First-principles data

r²SCAN+rVV10 gives the reaction Si3H8(g) → SiH(SiH3)2* + H* (dissociative adsorption) at two neighbouring top atoms (bare Si and bare Si) on otherwise H-terminated Si(111) (1.15 nm² slab cell) a R(Si-Si) in the transition-state geometry, new bond of 3.40 angstrom, a d(H–Si) at the TS (bond formed) of 1.76 angstrom, a R(Si-H) in the transition-state geometry, bond broken of 1.63 angstrom and a lower bound on the imaginary vibrational wavenumber of the transition state of 58 1/cm.